{"formula": "Bi2FeAlO6", "sg": "R-3, No. 148", "case": "ε_biax = +2% in the (0001) plane, all other strains zero", "xc": "LDA+U", "total magnetic moment per atom [μB/atom]": 0.5}
{"formula": "FeCoPdB", "sg": "I-4", "xc": "DFT-PBE", "total magnetic moment per atom [μB/atom]": 0.9}
{"formula": "CrVSe4", "sg": "Imma", "case": "at 0.5 GPa", "xc": "DFT-PBE", "total magnetic moment per atom [μB/atom]": 0.5}
{"formula": "ordered Hf0.5Ti0.5MoO4", "sg": "P2/m, No. 10", "case": "+1.5% strain applied along the [001] axis", "xc": "DFT (r2SCAN)", "total magnetic moment per atom [μB/atom]": 0.3}
{"formula": "rhombohedral BiFeO3", "sg": "R3c", "case": "+2% uniaxial strain along [0001]", "xc": "DFT-PBEsol", "total magnetic moment per atom [μB/atom]": 0.0, "measured": "BiFeO3 (perovskite): saturation moment per atom = 0.01 μB (in a saturating field, 5 K, weak ferromagnetism of canted antiferromagnet, epitaxial film, SQUID magnetometry)"}
{"formula": "Sb2RuFeO6", "sg": "R3", "xc": "DFT-PBEsol", "total magnetic moment per atom [μB/atom]": 0.4}
{"formula": "NaTiO2", "sg": "R-3m, No. 166", "case": "using the NaScO2 cell parameters", "xc": "DFT-PBEsol", "total magnetic moment per atom [μB/atom]": 0.2}
{"formula": "Ca3ZrOsO7", "sg": "I4mm", "xc": "r2SCAN+rVV10", "total magnetic moment per atom [μB/atom]": 0.2}
{"formula": "GdPd2P2", "sg": "I4/mmm, No. 139", "xc": "DFT-PBE", "total magnetic moment per atom [μB/atom]": 1.4}
{"formula": "RbLiVO3", "sg": "Cmcm, No. 63", "xc": "DFT (r2SCAN)", "total magnetic moment per atom [μB/atom]": 0.2}
{"formula": "Co4FePt3", "sg": "I4/mmm, No. 139", "case": "+2% equibiaxial strain in (001)", "xc": "DFT-PBEsol", "total magnetic moment per atom [μB/atom]": 1.4}
{"formula": "LiCo4Ge6", "sg": "I-42m, No. 121", "xc": "DFT-PBE", "total magnetic moment per atom [μB/atom]": 0.0}
{"formula": "BaNbMnAs2", "sg": "I-4m2, No. 119", "xc": "optB88-vdW", "total magnetic moment per atom [μB/atom]": 0.4}
{"formula": "RhCo", "sg": "P3m1, No. 156", "case": "-1.2% equibiaxial strain in (0001)", "xc": "DFT-PBE", "total magnetic moment per atom [μB/atom]": 0.9}
{"formula": "Cd2CrGe2", "sg": "Imm2, No. 44", "xc": "DFT (r2SCAN)", "total magnetic moment per atom [μB/atom]": 0.8}
{"formula": "3R-AgNiO2", "sg": "R-3m, No. 166", "case": "-0.8% strain applied along the [11-20] axis", "xc": "DFT-PBE", "total magnetic moment per atom [μB/atom]": 0.2}
{"formula": "Pr2O3", "sg": "P6/mmm, No. 191", "xc": "hybrid DFT (HSE06)", "total magnetic moment per atom [μB/atom]": 0.8}
{"formula": "NiAs-type FeTe", "xc": "DFT (LDA)", "total magnetic moment per atom [μB/atom]": 1.0}
{"formula": "ilmenite-type MnSnO3", "sg": "R-3", "case": "+1.5% uniaxial strain along [1-100]", "xc": "DFT-PBEsol", "total magnetic moment per atom [μB/atom]": 0.0}
{"formula": "Sc5V2C7", "sg": "Cmmm, No. 65", "xc": "DFT-PBE", "total magnetic moment per atom [μB/atom]": 0.0}
{"formula": "Eu2AgCuSb2", "sg": "P-6m2", "xc": "SCAN", "total magnetic moment per atom [μB/atom]": 2.3}
{"formula": "BaCrO3", "sg": "P-3m1, No. 164", "xc": "PBE+U", "total magnetic moment per atom [μB/atom]": 0.2}
{"formula": "MnVGaSn2", "sg": "Cmce", "xc": "DFT-PBE", "total magnetic moment per atom [μB/atom]": 0.5}
{"formula": "CeLaCo2Si2", "sg": "P4mm, No. 99", "case": "-0.5% equibiaxial strain in (001)", "xc": "DFT-PBEsol", "total magnetic moment per atom [μB/atom]": 0.2}
{"formula": "CaVMn2O7", "sg": "Pmmn, No. 59", "xc": "DFT (r2SCAN)", "total magnetic moment per atom [μB/atom]": 0.6}
{"formula": "Eu2ZnSe3", "sg": "I4/mmm, No. 139", "xc": "rev-vdW-DF2", "total magnetic moment per atom [μB/atom]": 2.3}
{"formula": "V2RuFe", "sg": "P4/mmm, No. 123", "xc": "RPBE", "total magnetic moment per atom [μB/atom]": 0.3}
{"formula": "In2Os2O7", "sg": "Fd-3m", "xc": "SCAN", "total magnetic moment per atom [μB/atom]": 0.4}
{"formula": "Pb2TiCrO6", "sg": "P4/mmm, No. 123", "xc": "DFT (LDA)", "total magnetic moment per atom [μB/atom]": 0.2}
{"formula": "BaFeF4", "sg": "Cmc21, No. 36", "case": "AFM, alternating (001) planes", "xc": "WC", "total magnetic moment per atom [μB/atom]": 0.0}
{"formula": "hexagonal MnNiGe", "sg": "P63/mmc, No. 194", "case": "-1.5% strain applied along the [1-100] axis", "xc": "DFT-PBE", "total magnetic moment per atom [μB/atom]": 1.0}
{"formula": "Tb2BiO2", "sg": "I4/mmm, No. 139", "case": "+1.5% equibiaxial strain in (100)", "xc": "WC", "total magnetic moment per atom [μB/atom]": 2.4}